Calculated properties

| formula | space group | system | method | remark | result |
|---|---|---|---|---|---|
| boron nitride | F-43m | point defect Pd_{B} | r2SCAN | - | Bader charge of the Pd atom (defect charge +2) 1.02 e; Bader charge of the Pd atom (defect charge 0) 0.82 e; Bader charge of the Pd atom (defect charge -1) 0.64 e; Bader charge of the Pd atom (defect charge -2) 0.40 e; Bader charge of the Pd atom (defect charge -3) 0.14 e |
| InAl7N8 | Cm | Pd on Al's site, an ordered alloy, on the 2a site with 4 N neighbours at a mean 1.91 Å | r2SCAN | - | Bader charge of the Pd atom (defect charge +2) 0.96 e; Bader charge of the Pd atom (defect charge +1) 0.85 e; Bader charge of the Pd atom (defect charge 0) 0.73 e; Bader charge of the Pd atom (defect charge -1) 0.52 e; Bader charge of the Pd atom (defect charge -2) 0.20 e; Bader charge of the Pd atom (defect charge -3) -0.32 e |
| YAl3N4 | Cm | point defect Pd_{Al}, chemically ordered alloy, 2a site, 4 N neighbors, mean bond length 1.95 Å | r2SCAN | this charge state isn't settled | Bader charge of the Pd atom (defect charge +1) 0.77 e; Bader charge of the Pd atom (defect charge -1) 0.45 e |